Calculated properties

We ran r²SCAN on FePt8Zn2 (C2/m) and found that its Fe 3d orbital occupancy per atom is 6.4, its EF-referenced center of mass of the occupied Fe 3d partial DOS is -3.93 eV, its Pt 5d orbital occupancy per atom is 9.1, its EF-referenced center of mass of the occupied Pt 5d partial DOS is -3.44 eV, its Zn 3d orbital occupancy per atom is 10 and its EF-referenced center of mass of the occupied Zn 3d partial DOS is -7.35 eV.